DFT results

At the DFT (r2SCAN) level, the (110) surface of copper magnesium gallium sulfide CuMg2GaS4 (I-42m, No. 121) shows a surface energy of 0.61 J/m². At the DFT (r2SCAN) level, the (01-12) surface of hafnium zirconium carbide Hf3ZrC2 (R-3m, No. 166) shows a surface energy of 1.93 J/m². According to r²SCAN+U+rVV10, a beta-Ag2MoO4(110) slab has a surface energy of 0.65 J/m². According to DFT (r2SCAN), the (101) surface of titanium tantalum silicide TiTa3Si2 (Fmm2, No. 42) has a surface energy of 2.64 J/m². According to DFT (r2SCAN), the (10-12) surface of Li3LaPd2 (P6/mmm) has a surface energy of 0.84 J/m². At the r²SCAN+rVV10 level, the (0001) surface of barium nickel oxide Ba3NiO4 (R-3c, No. 167) (remark: may be polar) shows a surface energy of 0.90 J/m². According to DFT (r2SCAN), the (40-1) surface of Ta-Nb-W compound Ta2Nb5W5 (C2/m, No. 12) has a surface energy of 2.91 J/m². According to DFT (r2SCAN), a Li2MnSiS4(100) slab (I-4, No. 82) has a surface energy of 0.66 J/m². According to r²SCAN+rVV10, the (021) surface of Ca-Ag-Bi compound CaAg2Bi2 (Cmcm, No. 63) has a surface energy of 0.76 J/m². According to DFT (r2SCAN), the (01-15) surface of tantalum vanadium carbide Ta2VC2 (R-3m, No. 166) has a surface energy of 2.12 J/m². At the DFT (r2SCAN) level, the (201) surface of Hf5Zr3N2 (C2/m) shows a surface energy of 1.89 J/m². According to DFT (r2SCAN), the (114) surface of TaFeSi2 (Immm) has a surface energy of 2.35 J/m².